Calculated properties

compound & case & method & remark & result \\
\hline
reaction Al(CH3CH(CH2)CH3)* → Al* + CH3CH(CH2)CH3* on Al-terminated θ-CuAl2(001) & - & optB88-vdW//rev-vdW-DF2 & the same calculation in rev-vdW-DF2 missed its lab check; the saddle has no imaginary mode on a rigid slab & energy barrier for the surface reaction from the adsorbed initial state 0.37 eV \\
SiFI3(ads) → SiI3(ads) + F(ads) on Si-terminated TaSi2(10-12) & - & r2SCAN+rVV10//rev-vdW-DF2 & the same calculation in rev-vdW-DF2 missed its lab check; the path may rise further; only an estimate, as no saddle converged; further bonds break past the saddle & energy barrier for the surface reaction from the adsorbed initial state 0.39 eV; apparent activation barrier, referenced to the gas-phase reactant -0.25 eV \\
acetylacetonate ligand transfer to the Al/Ni-terminated NiAl(110) surface (AlH(acac)* → AlH* + acac*) & acac: acetylacetonate & RPBE//rev-vdW-DF2 & - & energy barrier for the surface reaction from the adsorbed initial state 1.76 eV \\
elementary step SiH3Cl* → SiH3* + Cl* on Si-terminated MoSi2(10-11) (hexagonal phase) & - & rev-vdW-DF2 & this method missed its lab check; the saddle is mainly another motion than the bond's breaking; further bonds break past the saddle & energy barrier for the surface reaction from the adsorbed initial state 0.22 eV; apparent activation barrier, referenced to the gas-phase reactant -0.13 eV \\
surface reaction CH3NCH* → CH3N* + CH* on the Si termination of TiSi(210) indexed with b < c < a & - & r2SCAN+rVV10//rev-vdW-DF2 & the same calculation in rev-vdW-DF2 missed its lab check & energy barrier for the surface reaction from the adsorbed initial state 0.84 eV \\
reaction Pt(cyclo[CCHCHCHCH])(CH3)3* → Pt(CH3)3* + cyclo[CCHCHCHCH]* on Si-terminated PtSi(011) (axes b < a < c) & - & optB88-vdW//rev-vdW-DF2 & the same calculation in rev-vdW-DF2 missed its lab check & energy barrier for the surface reaction from the adsorbed initial state 0.73 eV \\
reaction Ru(C6H6)(chd)* → Ru(chd)* + C6H6* on Ru(0001) precovered with 3.8 NH per nm² & 1.59 nm² cell, chd: 1,3-cyclohexadiene & r2SCAN+rVV10//rev-vdW-DF2 & the same calculation in rev-vdW-DF2 missed its lab check on clean surfaces' barriers; the path may rise further; only an estimate, as no saddle converged & energy barrier for the surface reaction from the adsorbed initial state 1.02 eV \\
elementary step cyclo[CH(SiH3)CHCHCHCH]* → cyclo[CH(SiH2)CHCHCHCH]* + H* over Si-terminated IrSi(011) (lattice parameters b < a < c) & - & optB88-vdW//rev-vdW-DF2 & the same calculation in rev-vdW-DF2 missed its lab check; it probably has a faster way to split; DFT didn't follow the whole path & energy barrier for the surface reaction from the adsorbed initial state 0.76 eV; apparent activation barrier, referenced to the gas-phase reactant -0.81 eV \\
decomposition of adsorbed Al(CH3)3 to adsorbed Al(CH3)2 and adsorbed CH3 on Mo(110) with 5.3 preadsorbed Br atoms per nm² & surface cell area 1.12 nm² & optB88-vdW//rev-vdW-DF2 & the same calculation in rev-vdW-DF2 missed its lab check on clean surfaces' barriers; the layer rearranges into a higher form than its reference, and a lower one may exist; an adsorbed state may be short-lived & energy barrier for the surface reaction from the adsorbed initial state 0.24 eV \\
decomposition of adsorbed CC(O)CHC(C)O to adsorbed CHC(C)O and adsorbed CCO on Rh(211) with 5.6 preadsorbed O atoms per nm² & surface cell area 1.07 nm² & r2SCAN+rVV10//rev-vdW-DF2 & the same calculation in rev-vdW-DF2 missed its lab check on clean surfaces' barriers; the layer rearranges into a higher form than its reference, and a lower one may exist; the search may have missed a lower arrangement of the layer; the slab's lower magnetic state isn't used & energy barrier for the surface reaction from the adsorbed initial state 1.11 eV; Ea of the reverse step, with the products adsorbed apart as the reference 1.18 eV; TS energy shift, covered minus clean surface, gas-referenced 1.20 eV \\
C2H6* → C2H5* + H* on Cu(111) & - & r2SCAN+rVV10//rev-vdW-DF2 & the same calculation in rev-vdW-DF2 missed its lab check & energy barrier for the surface reaction from the adsorbed initial state 1.37 eV; apparent activation barrier, referenced to the gas-phase reactant 1.09 eV \\
CH3OH* → CH3* + OH* on Si-terminated tetragonal WSi2(112) & - & rev-vdW-DF2 & this method missed its lab check; a structure isn't fully relaxed & energy barrier for the surface reaction from the adsorbed initial state 0.83 eV; apparent activation barrier, referenced to the gas-phase reactant 0.12 eV \\